{"compound": "CO2 (carbon dioxide)", "space_group": "No. 205", "method": "RPA@r2SCAN", "ΔE (vs. Cmce phase) [meV per atom]": -9.78}